1. HF-modified (0.9 nm⁻²) reconstructed a-Al<sub>2</sub>O<sub>3</sub> surface with OH, recoil ejection of AlF(OH) from the surface, 16.22 eV center-of-mass recoil of AlF(OH) along the outward normal, with its Al atom 2.05 Å below the highest atom and 2 Al-O bonds to the substrate, cell area 1.11 nm², T = 0 K, one trajectory: r²SCAN molecular dynamics (remark: a learned potential made the glass) instantaneous restoring force experienced by the AlF(OH) moiety at time 68.78 fs 2.66 eV/Å, instantaneous restoring force experienced by the AlF(OH) moiety at time 85.72 fs 1.39 eV/Å, instantaneous restoring force experienced by the AlF(OH) moiety at time 103.72 fs 0.11 eV/Å